DFT results

Calculations on C15 Fe2Hf with r2SCAN yield a volume that the moments add of 9.44 % and a magnetic deformation of 1.79 %.
With r2SCAN+rVV10, we obtain for Mn13Ge2 in P-1 a volume that the moments add of 33.49 % and a magnetic deformation of 6.63 %.
Calculations on cubic Laves phase Co2Y with r2SCAN yield a volume that the moments add of 5.43 % and a magnetic deformation of 1.04 %.